Simulation summary

electron-impact ion-pair formation from gas-phase RuOF3 giving RuF3⁺ and O⁻ by r2SCAN-D4//ωB97X-D3(BJ) (remark: not checked against measurements; a ground state's spin is unsure) -> thermochemical threshold at 0 K 13.30 eV
the gas-phase dissociative electron attachment e⁻ + WCl2Br2 → WCl2Br + Br⁻ by B2GP-PLYP-D3(BJ)//ωB97X-D3(BJ) (remark: not checked against measurements) -> thermochemical threshold at 0 K 0.17 eV
dissociative attachment process e + ClCN → Cl⁻ + CN in the gas phase, parent molecule: cyanogen chloride by ωB97M-V//ωB97X-D3(BJ) (remark: not checked against measurements) -> thermochemical threshold at 0 K 1.05 eV
gas-phase dissociative ionization e⁻ + Rh(NMe2) → Rh + NMe2⁺ + 2 e⁻ by B2GP-PLYP-D3(BJ)//ωB97X-D3(BJ) (remark: not checked against measurements; a ground state's spin is unsure; an atom's spin-orbit lowering may be too small; the ion is taken intact, though it has a lower isomer) -> thermochemical threshold at 0 K 11.01 eV
gas-phase dissociative electron attachment e⁻ + Hf(NEtMe)4 → Hf(NEtMe)3 + NEtMe⁻ by ωB97M-V//ωB97X-D3(BJ) (remark: not checked against measurements) -> thermochemical threshold at 0 K 3.60 eV
electron-impact ion-pair formation from gas-phase SeHCl giving SeCl⁺ and H⁻ by CCSD(T)//ωB97X-D3(BJ) (remark: not checked against measurements) -> thermochemical threshold at 0 K 11.62 eV
the gas-phase dissociative electron attachment e⁻ + ZnMe(hmds) → ZnMe + hmds⁻, hmds: bis(trimethylsilyl)amido by PBE0-D3(BJ)//ωB97X-D3(BJ) (remark: not checked against measurements) -> thermochemical threshold at 0 K 1.48 eV
the gas-phase dissociative ionization e⁻ + PdCpF → PdF + Cp⁺ + 2 e⁻ by PBE0-D3(BJ)//ωB97X-D3(BJ) (remark: not checked against measurements; a ground state's spin is unsure) -> thermochemical threshold at 0 K 10.53 eV
gas-phase dissociative electron attachment e⁻ + 1-C4H8 → C2H5 + C2H3⁻, parent molecule: 1-butene by CCSD(T)//ωB97X-D3(BJ) (remark: not checked against measurements) -> thermochemical threshold at 0 K 3.55 eV
gas-phase dissociative ionization e⁻ + W(NtBu)(NMe2)2 → W(NMe2)2 + NtBu⁺ (rearranged) + 2 e⁻ by B2GP-PLYP-D3(BJ)//ωB97X-D3(BJ) (remark: not checked against measurements; a ground state's spin is unsure) -> thermochemical threshold at 0 K 12.21 eV
gas-phase dissociative ionization e⁻ + GeMe3Et → GeMe3 + C2H5⁺ + 2 e⁻ by B2GP-PLYP-D3(BJ)//ωB97X-D3(BJ) (remark: not checked against measurements) -> thermochemical threshold at 0 K 11.34 eV
gas-phase dissociative ionization e⁻ + SnMe3(NC4H8) → SnMe2(NC4H8) + CH3⁺ + 2 e⁻, ligand: pyrrolidino by ωB97M-V//ωB97X-D3(BJ) (remark: not checked against measurements) -> thermochemical threshold at 0 K 12.59 eV
process e⁻ + Y(SiH3)3 → Y(SiH3)2 + SiH3⁻ (dissociative attachment, gas phase) by CCSD(T)//ωB97X-D3(BJ) (remark: not checked against measurements) -> thermochemical threshold at 0 K 1.14 eV
gas-phase dissociative electron attachment e⁻ + BH(NEt2) → BH + NEt2⁻ by CCSD(T)//ωB97X-D3(BJ) (remark: not checked against measurements) -> thermochemical threshold at 0 K 3.77 eV
the gas-phase ion-pair formation e⁻ + PH(SiH3) → P(SiH3)⁺ (rearranged) + H⁻ + e⁻ by ωB97M-V//ωB97X-D3(BJ) (remark: not checked against measurements) -> thermochemical threshold at 0 K 10.40 eV
gas-phase dissociative electron attachment e⁻ + GeCl(OMe) → Ge(OMe) + Cl⁻ by PBE0-D3(BJ)//ωB97X-D3(BJ) (remark: not checked against measurements) -> thermochemical threshold at 0 K 0.78 eV
electron-impact ion-pair formation from gas-phase PHBr giving PH⁺ and Br⁻ by PBE0-D3(BJ)//ωB97X-D3(BJ) (remark: not checked against measurements) -> thermochemical threshold at 0 K 9.81 eV
gas-phase electron-impact dissociative ionization OsOCl2 + e⁻ → O⁺ + OsCl2 + 2e⁻ by ωB97M-V//ωB97X-D3(BJ) (remark: not checked against measurements) -> thermochemical threshold at 0 K 19.17 eV
gas-phase ion-pair formation e⁻ + SiMe(OMe)3 → Si(OMe)3⁺ + CH3⁻ + e⁻ by PBE0-D3(BJ)//ωB97X-D3(BJ) (remark: not checked against measurements) -> thermochemical threshold at 0 K 10.24 eV
the gas-phase dissociative ionization e⁻ + InCl2(Me-amd) → InCl(Me-amd)⁺ + Cl + 2 e⁻, Me-amd: N,N'-dimethylacetamidinato by ωB97M-V//ωB97X-D3(BJ) (remark: not checked against measurements) -> thermochemical threshold at 0 K 10.44 eV
dissociative attachment process e + GaOF → F⁻ + GaO in the gas phase by B2GP-PLYP-D3(BJ)//ωB97X-D3(BJ) (remark: not checked against measurements) -> thermochemical threshold at 0 K 1.52 eV
the gas-phase dissociative ionization e⁻ + Al(C5Me5)Me → AlMe⁺ + C5Me5 + 2 e⁻ by r2SCAN-D4//ωB97X-D3(BJ) (remark: not checked against measurements) -> thermochemical threshold at 0 K 9.58 eV
process e⁻ + CF3CHFCHF2 → CF3CHF + CHF2⁻ (dissociative attachment, gas phase), parent molecule: 1,1,1,2,3,3-hexafluoropropane by r2SCAN-D4//ωB97X-D3(BJ) (remark: not checked against measurements) -> thermochemical threshold at 0 K 3.05 eV
gas-phase electron-impact dissociative ionization SnClI3 + e⁻ → I⁺ + SnClI2 + 2e⁻ by B2GP-PLYP-D3(BJ)//ωB97X-D3(BJ) (remark: not checked against measurements) -> thermochemical threshold at 0 K 12.60 eV
the gas-phase dissociative ionization e⁻ + In(C5Me5)Me → In(C5Me5)⁺ + CH3 + 2 e⁻ by ωB97M-V//ωB97X-D3(BJ) (remark: not checked against measurements) -> thermochemical threshold at 0 K 7.20 eV
the gas-phase ion-pair formation e⁻ + FeBr(CO) → Fe(CO)⁺ + Br⁻ + e⁻ by ωB97M-V//ωB97X-D3(BJ) (remark: not checked against measurements; unsure, as CCSD(T) disagrees) -> thermochemical threshold at 0 K 7.43 eV
gas-phase ion-pair formation e⁻ + SiCl4(PMe3) → SiCl3(PMe3)⁺ + Cl⁻ + e⁻ by PBE0-D3(BJ)//ωB97X-D3(BJ) (remark: not checked against measurements) -> thermochemical threshold at 0 K 5.43 eV
gas-phase dissociative electron attachment e⁻ + Mo(EtCp)(CO)2(NO) → Mo(EtCp)(CO)2⁻ + NO by B2GP-PLYP-D3(BJ)//ωB97X-D3(BJ) (remark: not checked against measurements) -> thermochemical threshold at 0 K 2.14 eV
process e⁻ + InH2(OH) → InH2 + OH⁻ (dissociative attachment, gas phase) by CCSD(T)//ωB97X-D3(BJ) (remark: not checked against measurements) -> thermochemical threshold at 0 K 2.21 eV
gas-phase ion-pair formation e⁻ + BCl2(Me-amd) → BCl2⁺ + Me-amd⁻ + e⁻, Me-amd: N,N'-dimethylacetamidinato by PBE0-D3(BJ)//ωB97X-D3(BJ) (remark: not checked against measurements) -> thermochemical threshold at 0 K 11.12 eV
gas-phase dissociative electron attachment e⁻ + Ir(CNMe) → Ir⁻ + CNMe, CNMe: methyl isocyanide by r2SCAN-D4//ωB97X-D3(BJ) (remark: not checked against measurements) -> thermochemical threshold at 0 K 1.52 eV
the gas-phase dissociative ionization e⁻ + nacnac → CH3NC(CH3)CHCCH3⁺ (rearranged) + NMe + 2 e⁻, parent molecule: the neutral radical of the N,N'-dimethyl-2,4-pentanediiminato ligand by r2SCAN-D4//ωB97X-D3(BJ) (remark: not checked against measurements) -> thermochemical threshold at 0 K 9.12 eV